crystal  space group  theory  remark  result  measured
orthorhombic barium disilicide  -  r²SCAN+rVV10  -  formation energy from the elements -0.47 eV atom⁻¹  formation enthalpy -36.6 kcal/mol, or -0.529 eV/atom (298 K)
ZrSeS  P2_1/m, monoclinic  HSE  -  theoretical energy gap 1.29 eV  ZrSeS (P-3m1): band gap 1.46 eV (single crystal, n-type, approximate)
LuRuB2  Pnma, orthorhombic  GGA-PBE  -  magnetic moment per atom 0.00 μ_B/atom  -
Li5Zn6Sc3S13  P3m1, trigonal  r²SCAN  -  formation energy from the elements -1.48 eV atom⁻¹  -
UReB4  Pbam  r²SCAN  the magnetic order is undecided  abs(P(EF)) 26 %  -
SrAg3Al2  P6/mmm, hexagonal  r²SCAN  -  ρ 6.24 g/cm³; decomposition energy (negative if stable) 52 meV/atom; E_coh 3.16 eV atom⁻¹; electronic DOS g(EF) 0.41 per eV per atom  -
ordered TeI0.5Br0.5  Cm, monoclinic  r²SCAN+rVV10  -  ρ 5.15 g/cm³; E_coh 2.10 eV atom⁻¹  -
Ti2Si3O10  Fdd2  GW (G0W0 from r²SCAN)  -  theoretical energy gap 6.19 eV  -